{"formula": "Mg2HgZn2S5", "sg": "R3m", "xc": "PET-OMat-S (machine-learned potential)", "shear modulus (Hill average) [GPa]": 21.71, "Young's modulus (Hill average) [GPa]": 57.89, "elastic constant C11 [GPa]": 87.29, "elastic constant C12 [GPa]": 44.31, "elastic constant C13 [GPa]": 38.36, "elastic constant C33 [GPa]": 104.2}
{"formula": "Sc2CF2", "sg": "P-3m1", "xc": "PBEsol", "shear modulus (Hill average) [GPa]": 43.03, "Young's modulus (Hill average) [GPa]": 101.0, "elastic constant C11 [GPa]": 255.7, "elastic constant C12 [GPa]": 61.69, "elastic constant C13 [GPa]": 22.68}